Relaxed structures from a DFT study of As on Ga's site at the P core of the perfect 60° dislocation in GaP (F-43m)

They can include metastable forms and reference structures, such as a clean host or a free molecule. Learned potentials proposed many of the starting structures, and made any amorphous part.

The defect in the dipole's cell (AsGa287P288, charge +1, net moment 1 μB), relaxed in r2SCAN:
576
Lattice="18.2202 -18.9769 -0.8794 21.7806 18.9769 0.4988 0 0 15.4207" pbc="T T T"
P 23.85 -0.413 -0.226
P 22.123 -3.564 0.007
Ga 17.631 -2.778 -0.002
Ga 24.339 -2.755 0.007
Ga 22.286 -5.932 0.129
P 15.487 -3.631 0.11
P 19.851 -16.209 0.191
Ga 15.503 -15.418 0.245
Ga 22.134 -15.407 0.189
P 22.295 -13.036 0.217
Ga 17.865 -12.252 0.246
Ga 24.564 -12.271 0.232
P 24.62 -9.876 0.212
Ga 20.122 -9.09 0.206
Ga 26.873 -9.07 0.249
P 20.069 -6.723 0.152
P 26.88 -6.647 0.189
Ga 15.645 -5.979 0.218
P 29.167 -3.292 0.174
P 15.65 -13.059 0.304
P 17.907 -9.891 0.25
Ga 29.133 -5.756 0.252
P 10.717 -0.58 0.265
Ga 13.525 -9.126 0.363
P 13.472 -6.796 0.369
Ga 11.23 -2.91 0.409
P 11.328 -9.896 0.484
Ga 31.624 -2.632 0.468
Ga 9.12 -6.105 0.595
P 38.896 -0.42 0.634
P 6.897 -6.766 0.694
P 9.124 -3.802 0.716
P 32.249 -0.311 0.703
Ga 34.562 0.426 0.664
Ga 4.994 -2.752 0.837
P 35.061 2.759 0.804
Ga 33.119 6.767 0.923
P 5.547 -0.43 1.023
Ga 7.885 0.3 1.038
Ga 1.175 0.423 1.01
Ga 30.904 3.813 0.963
P 30.893 6.109 1.021
P 8.472 2.635 1.097
P 28.746 3.006 1.116
Ga 28.674 9.892 1.123
Ga 10.875 3.315 1.221
P 10.876 5.77 1.193
Ga 26.499 6.813 1.195
P 13.13 9.083 1.227
P 26.467 9.14 1.215
P 24.338 5.954 1.305
Ga 13.121 6.66 1.277
P 19.872 9.076 1.327
Ga 15.388 9.876 1.3
Ga 22.09 9.885 1.304
P 22.149 12.247 1.334
P 15.452 12.269 1.307
Ga 17.724 13.035 1.35
Ga 24.366 13.066 1.295
P 15.603 2.708 1.396
P 22.312 2.754 1.449
Ga 17.827 3.536 1.43
Ga 24.462 3.604 1.362
P 17.687 5.907 1.354
Ga 19.908 6.709 1.352
P 17.92 15.404 1.411
P 24.544 15.423 1.372
Ga 20.207 16.214 1.419
P 13.947 -0.645 1.643
Ga 16.043 0.357 1.61
P 20.527 -0.422 1.68
P 27.16 -0.337 1.701
Ga 22.696 0.407 1.661
P 18.766 -3.577 1.948
Ga 20.952 -2.769 1.907
P 25.575 -3.51 1.977
Ga 27.829 -2.653 2.03
Ga 29.072 0.873 1.962
Ga 18.784 -15.406 2.126
Ga 21.189 -12.243 2.145
P 21.242 -9.872 2.136
Ga 23.481 -9.086 2.13
P 16.752 -6.754 2.148
P 23.448 -6.705 2.071
Ga 18.94 -5.939 2.074
Ga 25.684 -5.894 2.093
Ga 14.41 -2.924 2.074
P 16.539 -16.231 2.16
P 18.95 -13.042 2.167
Ga 14.596 -12.243 2.246
P 27.996 -9.917 2.191
Ga 16.812 -9.105 2.185
P 30.266 -6.615 2.209
P 14.614 -9.903 2.277
Ga 12.371 -6.051 2.315
Ga 32.557 -5.884 2.349
P 12.275 -3.73 2.312
Ga 10.224 -9.161 2.432
P 32.716 -3.497 2.402
P 10.199 -6.855 2.494
Ga 35.065 -2.752 2.464
Ga 5.845 -5.968 2.646
P 35.575 -0.416 2.58
Ga 37.863 0.403 2.57
P 5.933 -3.63 2.746
Ga 8.141 -2.968 2.687
Ga 31.363 0.693 2.673
Ga 34.099 3.643 2.751
P 34.173 5.971 2.83
P 2.222 -0.398 2.925
P 31.897 2.965 2.86
P 8.764 -0.703 3.004
Ga 4.516 0.414 2.953
P 5.008 2.754 2.99
Ga 7.351 3.482 3.026
P 7.461 5.877 3.042
Ga 29.801 6.837 2.971
P 29.771 9.146 3.029
Ga 27.648 3.764 3.064
P 27.606 6.074 3.106
Ga 9.745 6.627 3.108
Ga 12.006 9.927 3.135
P 12.17 2.598 3.167
P 14.3 5.884 3.223
Ga 23.227 6.739 3.236
P 16.518 9.078 3.235
P 23.185 9.093 3.224
Ga 25.379 9.912 3.158
P 25.415 12.253 3.207
Ga 12.617 0.233 3.348
P 25.569 2.806 3.296
Ga 14.405 3.494 3.287
P 21.035 5.922 3.284
Ga 16.54 6.696 3.269
Ga 18.76 9.868 3.255
P 18.827 12.239 3.274
Ga 21.068 13.043 3.27
P 21.267 15.406 3.334
Ga 23.516 16.24 3.314
P 18.994 2.746 3.384
Ga 21.183 3.561 3.36
P 17.206 -0.436 3.585
P 23.849 -0.412 3.63
Ga 19.377 0.394 3.574
Ga 25.981 0.482 3.583
P 22.124 -3.563 3.863
Ga 17.641 -2.777 3.861
Ga 24.339 -2.754 3.862
P 19.852 -16.209 4.044
Ga 22.137 -15.41 4.042
P 20.069 -6.723 4.009
P 26.88 -6.647 4.042
Ga 22.286 -5.931 3.984
P 15.513 -3.66 4.003
P 29.167 -3.292 4.029
Ga 15.502 -15.418 4.1
P 22.296 -13.037 4.071
Ga 17.864 -12.253 4.103
Ga 24.566 -12.273 4.084
P 17.907 -9.892 4.109
P 24.619 -9.877 4.066
Ga 20.121 -9.089 4.062
Ga 26.874 -9.071 4.1
Ga 15.654 -5.999 4.093
Ga 29.133 -5.756 4.106
P 10.663 -0.677 4.129
P 15.649 -13.06 4.16
Ga 13.525 -9.128 4.22
P 13.473 -6.8 4.227
P 11.326 -9.897 4.338
Ga 11.191 -2.945 4.253
Ga 31.625 -2.633 4.323
Ga 9.105 -6.137 4.449
P 6.883 -6.785 4.549
P 38.9 -0.419 4.487
Ga 34.562 0.425 4.519
P 9.098 -3.848 4.568
P 32.249 -0.311 4.558
Ga 4.983 -2.749 4.699
P 35.06 2.759 4.659
Ga 30.904 3.813 4.818
Ga 33.118 6.767 4.778
P 5.525 -0.428 4.889
Ga 7.863 0.311 4.904
Ga 1.182 0.422 4.859
P 30.893 6.109 4.876
P 8.484 2.638 4.953
P 28.746 3.006 4.971
Ga 28.666 9.878 4.979
Ga 10.905 3.319 5.063
P 10.879 5.774 5.051
Ga 13.123 6.662 5.128
Ga 26.496 6.807 5.051
P 13.132 9.086 5.082
P 26.46 9.131 5.07
Ga 24.46 3.601 5.217
P 17.692 5.915 5.209
P 24.334 5.951 5.16
Ga 19.911 6.714 5.208
P 19.874 9.08 5.183
Ga 15.389 9.878 5.154
Ga 22.091 9.886 5.159
P 22.148 12.247 5.189
P 15.453 12.27 5.161
Ga 17.725 13.036 5.204
Ga 24.364 13.066 5.151
P 24.537 15.423 5.229
P 15.618 2.727 5.256
P 22.31 2.753 5.304
Ga 17.835 3.545 5.288
P 17.922 15.405 5.265
Ga 20.209 16.214 5.272
P 13.873 -0.521 5.369
P 20.53 -0.422 5.541
Ga 16.018 0.372 5.456
Ga 22.697 0.408 5.519
P 27.159 -0.337 5.557
P 18.771 -3.575 5.81
P 25.574 -3.509 5.832
Ga 20.956 -2.769 5.766
Ga 29.071 0.872 5.818
P 23.447 -6.704 5.927
Ga 18.942 -5.937 5.932
Ga 25.684 -5.892 5.947
Ga 14.352 -2.821 5.867
Ga 27.829 -2.653 5.885
P 16.539 -16.231 6.015
Ga 18.783 -15.406 5.98
P 18.95 -13.042 6.023
Ga 21.188 -12.243 5.999
P 21.241 -9.872 5.991
P 27.995 -9.911 6.044
Ga 16.813 -9.11 6.049
Ga 23.48 -9.085 5.984
P 16.758 -6.761 6.019
Ga 14.597 -12.244 6.102
P 14.614 -9.905 6.133
P 30.267 -6.613 6.063
Ga 12.374 -6.041 6.17
Ga 32.558 -5.883 6.204
P 12.26 -3.72 6.159
Ga 10.226 -9.162 6.289
P 10.202 -6.856 6.349
P 32.717 -3.496 6.257
Ga 35.067 -2.752 6.318
P 35.577 -0.416 6.435
Ga 37.866 0.402 6.423
Ga 5.843 -5.969 6.5
Ga 8.145 -2.97 6.533
Ga 31.363 0.693 6.528
P 5.934 -3.63 6.6
Ga 34.099 3.643 6.606
P 31.897 2.965 6.715
P 34.173 5.971 6.685
P 2.211 -0.398 6.784
Ga 4.499 0.415 6.813
P 5.006 2.754 6.845
Ga 29.801 6.836 6.827
P 8.767 -0.701 6.853
Ga 7.353 3.482 6.875
Ga 27.648 3.763 6.92
P 7.461 5.878 6.896
P 29.772 9.144 6.884
P 12.166 2.616 7.029
P 27.606 6.073 6.961
Ga 9.744 6.635 6.956
Ga 12.007 9.929 6.989
Ga 25.378 9.912 7.013
Ga 14.403 3.502 7.139
P 14.301 5.891 7.078
P 21.036 5.923 7.14
Ga 16.541 6.7 7.123
Ga 23.228 6.739 7.092
P 16.519 9.081 7.09
P 23.184 9.093 7.08
Ga 18.76 9.87 7.11
P 18.826 12.24 7.129
P 25.414 12.253 7.063
Ga 21.067 13.043 7.126
Ga 12.614 0.247 7.172
P 18.997 2.75 7.241
P 25.568 2.805 7.151
Ga 21.186 3.563 7.217
P 21.264 15.406 7.191
Ga 23.51 16.239 7.172
P 17.192 -0.425 7.432
Ga 19.367 0.398 7.426
Ga 25.98 0.482 7.44
P 23.848 -0.413 7.488
P 22.124 -3.563 7.722
Ga 17.624 -2.766 7.709
Ga 24.34 -2.755 7.72
Ga 22.287 -5.932 7.842
P 15.475 -3.605 7.812
P 19.849 -16.21 7.899
Ga 22.132 -15.407 7.892
P 22.294 -13.035 7.924
Ga 24.563 -12.268 7.935
P 24.619 -9.874 7.919
Ga 20.122 -9.089 7.919
P 20.07 -6.722 7.868
P 26.88 -6.643 7.896
Ga 15.637 -5.956 7.933
P 29.168 -3.291 7.884
Ga 15.503 -15.418 7.956
P 15.649 -13.059 8.017
Ga 17.865 -12.253 7.961
P 17.908 -9.892 7.971
Ga 26.872 -9.064 7.952
Ga 29.134 -5.754 7.96
P 10.664 -0.657 7.981
Ga 13.526 -9.125 8.075
P 13.472 -6.796 8.08
Ga 11.186 -2.928 8.101
P 11.329 -9.897 8.194
Ga 31.626 -2.632 8.178
Ga 9.106 -6.132 8.301
P 38.896 -0.42 8.344
P 6.884 -6.784 8.403
P 9.098 -3.842 8.421
P 32.251 -0.31 8.413
Ga 34.564 0.426 8.374
P 35.061 2.76 8.515
Ga 4.982 -2.749 8.551
Ga 33.119 6.767 8.634
P 5.521 -0.428 8.743
Ga 7.861 0.305 8.75
Ga 1.174 0.422 8.717
Ga 30.904 3.813 8.673
P 30.893 6.109 8.731
P 8.478 2.638 8.806
P 28.746 3.006 8.827
Ga 28.667 9.879 8.833
Ga 10.89 3.34 8.902
P 10.873 5.789 8.903
Ga 26.496 6.807 8.906
P 13.132 9.089 8.937
P 26.461 9.132 8.925
P 24.335 5.95 9.015
Ga 13.121 6.667 8.98
P 19.874 9.08 9.038
Ga 15.389 9.88 9.009
Ga 22.09 9.886 9.015
P 22.147 12.247 9.045
P 15.453 12.271 9.017
Ga 24.363 13.065 9.006
P 15.616 2.734 9.11
Ga 17.835 3.549 9.143
Ga 24.461 3.601 9.073
P 17.692 5.917 9.064
Ga 19.912 6.715 9.063
Ga 17.725 13.036 9.06
P 17.921 15.405 9.121
P 24.536 15.422 9.084
Ga 20.208 16.214 9.129
P 13.861 -0.506 9.224
P 22.311 2.753 9.16
Ga 16.009 0.381 9.307
P 20.519 -0.42 9.395
P 27.161 -0.337 9.413
Ga 22.691 0.407 9.375
Ga 20.946 -2.767 9.619
P 18.757 -3.57 9.66
P 25.576 -3.51 9.689
Ga 14.349 -2.804 9.715
Ga 27.831 -2.653 9.741
Ga 29.073 0.873 9.672
Ga 18.785 -15.408 9.836
P 21.244 -9.873 9.847
Ga 23.482 -9.086 9.84
P 23.45 -6.705 9.782
Ga 18.936 -5.931 9.786
Ga 25.686 -5.894 9.803
P 16.54 -16.232 9.871
P 18.952 -13.045 9.878
Ga 21.19 -12.244 9.854
P 27.992 -9.9 9.897
Ga 16.807 -9.091 9.9
P 16.743 -6.734 9.863
P 30.267 -6.611 9.919
Ga 14.597 -12.24 9.958
P 14.612 -9.898 9.991
Ga 12.373 -6.037 10.021
P 12.263 -3.717 10.002
Ga 10.227 -9.161 10.143
Ga 32.558 -5.883 10.06
P 32.717 -3.495 10.113
P 10.203 -6.855 10.201
Ga 35.066 -2.751 10.174
P 35.576 -0.416 10.291
Ga 37.864 0.402 10.281
Ga 5.843 -5.97 10.354
Ga 8.139 -2.974 10.385
Ga 31.364 0.693 10.384
P 5.93 -3.631 10.454
Ga 34.1 3.645 10.462
P 34.174 5.973 10.542
P 2.207 -0.398 10.64
P 31.897 2.966 10.571
P 8.751 -0.703 10.712
Ga 4.493 0.418 10.662
P 4.997 2.757 10.697
Ga 7.335 3.493 10.714
P 7.455 5.886 10.748
Ga 29.802 6.837 10.682
P 29.773 9.146 10.739
Ga 27.648 3.764 10.775
P 27.607 6.074 10.817
Ga 9.734 6.653 10.802
Ga 12.007 9.932 10.843
P 12.147 2.647 10.87
P 14.299 5.893 10.932
Ga 23.228 6.739 10.947
P 16.518 9.082 10.946
P 23.184 9.092 10.935
Ga 25.378 9.911 10.868
P 25.413 12.252 10.918
Ga 12.546 0.287 10.972
P 25.569 2.806 11.007
Ga 14.4 3.507 10.99
P 21.036 5.922 10.995
Ga 16.541 6.701 10.978
Ga 18.76 9.87 10.966
P 18.826 12.24 10.985
Ga 21.068 13.043 10.982
P 21.265 15.406 11.047
Ga 23.513 16.239 11.028
P 18.996 2.75 11.095
Ga 21.186 3.562 11.073
P 17.177 -0.425 11.287
P 23.849 -0.413 11.34
Ga 19.36 0.398 11.285
Ga 25.981 0.482 11.294
P 22.123 -3.563 11.573
Ga 17.622 -2.766 11.567
Ga 24.339 -2.755 11.573
P 20.069 -6.722 11.717
Ga 22.286 -5.932 11.694
P 15.463 -3.583 11.674
P 29.168 -3.292 11.74
P 19.851 -16.21 11.756
Ga 15.503 -15.418 11.811
Ga 22.134 -15.407 11.751
P 22.295 -13.036 11.781
Ga 17.865 -12.252 11.812
Ga 24.564 -12.271 11.793
P 17.907 -9.89 11.816
P 24.62 -9.876 11.777
Ga 20.122 -9.089 11.772
Ga 26.873 -9.068 11.813
P 26.88 -6.645 11.755
Ga 15.632 -5.944 11.792
Ga 29.134 -5.755 11.817
P 10.648 -0.664 11.83
P 15.65 -13.059 11.87
Ga 13.525 -9.117 11.933
P 13.467 -6.784 11.939
Ga 11.191 -2.931 11.938
Ga 31.625 -2.632 12.034
P 11.328 -9.891 12.051
Ga 9.109 -6.137 12.154
P 38.897 -0.42 12.2
Ga 34.563 0.426 12.23
P 6.886 -6.782 12.258
P 9.107 -3.846 12.266
P 32.25 -0.311 12.269
Ga 4.987 -2.75 12.408
P 35.061 2.76 12.369
Ga 30.905 3.815 12.529
Ga 33.119 6.771 12.49
P 5.509 -0.423 12.598
Ga 7.832 0.323 12.59
Ga 1.176 0.422 12.575
P 30.894 6.111 12.587
P 8.449 2.651 12.651
P 28.747 3.008 12.682
Ga 10.83 3.374 12.71
P 10.863 5.81 12.75
Ga 28.668 9.88 12.688
Ga 13.119 6.669 12.832
Ga 26.497 6.809 12.761
P 13.13 9.09 12.792
P 26.462 9.133 12.78
Ga 24.461 3.602 12.928
P 17.69 5.914 12.919
P 24.335 5.951 12.871
Ga 19.911 6.713 12.918
P 19.874 9.079 12.894
Ga 15.388 9.879 12.865
Ga 22.091 9.886 12.871
P 22.149 12.247 12.9
P 15.452 12.271 12.872
Ga 17.725 13.036 12.915
Ga 24.365 13.066 12.862
P 24.54 15.423 12.942
P 15.614 2.728 12.962
P 22.311 2.753 13.015
Ga 17.838 3.545 12.999
P 17.921 15.404 12.976
Ga 20.208 16.214 12.985
P 13.828 -0.505 13.057
P 20.525 -0.423 13.245
Ga 16.014 0.379 13.175
Ga 22.695 0.407 13.227
P 27.161 -0.337 13.267
P 18.763 -3.575 13.51
P 25.575 -3.51 13.543
Ga 20.95 -2.77 13.472
Ga 29.072 0.874 13.527
P 23.449 -6.705 13.637
Ga 18.94 -5.937 13.638
Ga 14.348 -2.827 13.609
Ga 27.83 -2.653 13.596
P 16.54 -16.232 13.726
Ga 18.784 -15.406 13.691
P 18.951 -13.042 13.732
Ga 21.189 -12.244 13.71
P 21.242 -9.873 13.701
Ga 16.811 -9.101 13.748
Ga 23.481 -9.086 13.696
P 16.75 -6.747 13.707
Ga 25.685 -5.894 13.659
Ga 14.597 -12.242 13.811
P 14.614 -9.902 13.842
P 27.994 -9.911 13.759
P 30.267 -6.614 13.775
Ga 12.37 -6.03 13.885
Ga 32.557 -5.884 13.915
P 12.246 -3.699 13.864
Ga 10.227 -9.155 14.001
P 32.716 -3.496 13.968
Ga 35.066 -2.752 14.03
P 10.201 -6.847 14.061
P 35.576 -0.416 14.146
Ga 37.863 0.403 14.136
Ga 5.855 -5.959 14.209
Ga 8.18 -2.957 14.23
Ga 31.363 0.693 14.239
P 5.961 -3.616 14.307
Ga 34.1 3.644 14.316
P 31.898 2.966 14.426
P 34.174 5.972 14.396
P 8.816 -0.669 14.531
P 2.211 -0.398 14.499
Ga 4.498 0.418 14.527
Ga 29.803 6.84 14.538
P 5.002 2.756 14.558
Ga 7.343 3.489 14.588
Ga 27.649 3.766 14.631
P 7.457 5.881 14.609
P 29.774 9.149 14.595
P 12.107 2.688 14.67
P 27.608 6.076 14.672
Ga 9.738 6.637 14.673
Ga 12.006 9.928 14.702
Ga 25.382 9.917 14.724
Ga 14.411 3.504 14.844
P 14.29 5.888 14.786
Ga 16.539 6.694 14.834
Ga 23.229 6.74 14.802
P 16.516 9.077 14.801
P 23.188 9.095 14.79
Ga 18.758 9.867 14.821
P 18.825 12.238 14.84
P 25.423 12.259 14.773
Ga 21.067 13.042 14.837
P 25.57 2.807 14.862
Ga 21.186 3.562 14.928
P 21.036 5.923 14.85
P 21.264 15.405 14.902
Ga 23.512 16.239 14.883
As 12.721 0.347 14.959
P 18.997 2.746 14.95
P 17.193 -0.435 15.137
Ga 19.371 0.394 15.133
Ga 25.981 0.482 15.149
